1. clean (10-10) surface of AlN, Ge atom (in GeH3; bonded to 3 H, and to N of the surface) of reacted GeH4 (split into GeH3 (on N) and H (on Al)), at a coverage of 1.08/nm²: PBEsol ΔSCF on r2SCAN+rVV10 geometries (remark: not checked against measurements; a 3p hole stands in for the 3d one; other products may be lower) Ge 3d5/2 chemical shift referenced to the germanium atom bonded to 4 H in the free GeH4 molecule -0.81 eV
2. am-HfO2 with a surface OH concentration of 6.7 per nm², Ge atom (in Cl3Ge; bonded to 3 Cl, and to O of the surface) of reacted GeCl4 (split into Cl3Ge (on O) and Cl (on Hf)), at a coverage of 0.84/nm²: r2SCAN ΔSCF on r2SCAN+rVV10 geometries (remark: not checked against measurements; one small patch, and a learned potential made the glass; a 3p hole stands in for the 3d one; other products may be lower) Ge 3d5/2 chemical shift referenced to the germanium atom bonded to 4 Cl in the free GeCl4 molecule -2.12 eV, initial-state Ge 3d5/2 chemical shift referenced to Ge bonded to 4 Cl atoms in the free GeCl4 molecule -1.20 eV, core-hole screening part of the Ge 3d5/2 CLS relative to Ge coordinated to 4 Cl in an isolated GeCl4 molecule -0.92 eV